At the r2SCAN and r2SCAN+rVV10 level, ZnCs2Cl4 [#62] shows a total (electronic + ionic) dielectric constant of 6.8.